{"formula": "orthorhombic Ni4PtPd2Fe", "sg": "Pmmm", "xc": "DFT-PBEsol", "average volume per atom [Å3/atom]": 12.3}
{"formula": "hexagonal ZnHgSe2", "sg": "P63mc", "xc": "Stillinger-Weber (force field)", "lowest ω_opt(Γ) (< 0 if imaginary) [cm^-1]": 31.12}
{"formula": "L12 yttrium trialuminide", "xc": "WC", "mean density of states in a window of roughly ±0.2 eV centred on E_F [states/eV per atom]": 0.316, "average band velocity magnitude at E_F [10⁵ m/s]": 7.878}
{"formula": "tetragonal GaPt2Zr", "sg": "P42/mmc", "xc": "DFT-r2SCAN", "density [g/cm3]": 13.72, "average nearest-neighbour interatomic distance [Å]": 2.726, "cell parameter a [Å]": 6.843, "c-axis lattice parameter [Å]": 5.698, "mean first-shell distance ⟨R⟩ for the Ga site [Å]": 2.874}
{"formula": "SrSn5Te6", "sg": "C2/m", "xc": "DFT-HSE06", "electron band mass [m_0]": 0.14}
{"formula": "SnBr2", "sg": "Pnma", "xc": "DFT (LDA)", "average volume per atom [Å3/atom]": 28.2}
{"formula": "trigonal Ni5Co4Ru", "sg": "P3m1", "xc": "AM05", "net magnetization [μB per atom]": 0.90}
{"formula": "Sn2TeSe6", "sg": "P-31m", "xc": "r²SCAN+D3(BJ)", "compression modulus [GPa]": 30}